Calculated properties

Q: What does r2SCAN give for Sr₂Ag₅Al₃ (space group Ibam, #72)?
A: The permittivity at 633 nm (ε1) is -12 and the permittivity at 633 nm (ε2) is 16.